With HSE06 hybrid DFT, we obtain for an arsenic-for-zirconium substitution in monoclinic ZrO<sub>2</sub> (P2<sub>1</sub>/c, #14) (charge 0, spin 1/2, about C1 symmetry, nucleus: Zr with 7 O at 2.04 to 2.27 Å, 3.68 Å from the atom with the most spin) (remark: this charge is never the stable one; the isotropic part lacks core polarization) an anisotropic component (A∥ − A<sub>iso</sub>)/2 of the ⁹¹Zr hyperfine tensor of -1.72 MHz.